Calculated properties

crystal & space group & method & e-ph resistivity at room temperature (I ∥ ab) [μΩ·cm] & phonon-limited resistivity along the c axis at room temperature [μΩ·cm] & electron-phonon interaction constant lambda & electron mean free path λ (300 K) [nm] \\
\hline
InTi$_2$Si & P4/mmm, #123 & DFT-r2SCAN & 25.34 & 57.14 & 0.384 & 5.741 \\